Within r2SCAN, tetragonal Li-Ru-Tl compound LiRu2Tl (No. 139) is found to have a magnetic moment per atom of 0.78 μB per atom. monoclinic Cs2Ni2Cl3I3 (No. 8) was studied in HSE06, where its magnetic moment per atom equals 0.40 μB per atom. Within WC, cubic cobalt ruthenium silicide Co2RuSi (No. 225) is found to have a magnetic moment per atom of 0.90 μB per atom. tetragonal Mn2SSe (No. 99) was studied in PBE+D3(BJ), where its magnetic moment per atom equals 0.68 μB per atom. Within PBE+U, monoclinic Co4FeSbO8 (No. 12) is found to have a magnetic moment per atom of 0.36 μB per atom. ScRuNi2O6 (R3) was studied in rSCAN (remark: not the ground state), where its magnetic moment per atom equals 0.30 μB per atom. hexagonal molybdenum rhenium telluride MoReTe4 (No. 187) was studied in r²SCAN+rVV10, where its magnetic moment per atom equals 0.16 μB per atom. Within PBE, CrCoCuGa (P4mm) (at 12 GPa) is found to have a magnetic moment per atom of 0.00 μB per atom.